Computed values

According to r²SCAN+rVV10, free-standing 2H-MoS2 monolayer with Al at the Mo site (remark: not checked against measurements) has a formation energy when neutral (from fcc Al and bcc Mo) of 3.18 eV.

According to rev-vdW-DF2, Li adatom on free-standing monolayer 2H-WSe2 (remark: depends on the cell's size; a carrier spreads over the cell; not checked against measurements) has a formation energy when neutral (from bcc Li) of 0.36 eV.

According to HSE06, CH2_S defect in free-standing single-layer 2H-WS2 (remark: not checked against measurements) has a formation energy when neutral (from graphite, H2 gas and α-S) of 2.11 eV.